First-principles data

formula & method & lg(k_fwd/s⁻¹) at 200 °C & lg(k_fwd/s⁻¹) at 300 °C & lg(k_fwd/s⁻¹) at 400 °C & log10 of the reverse rate constant in s⁻¹ at 300 °C, per site at unit coverages & log₁₀ of the surface reaction probability per collision from the gas phase at 300 °C \\
\hline
dissociation of adsorbed HCHO into CH₂* and O* on Al-terminated Al₃Ti(110) & harmonic transition-state theory on RPBE//rev-vdW-DF2 & 8.7 & 9.6 & 10.1 & -6.1 & -1.3 \\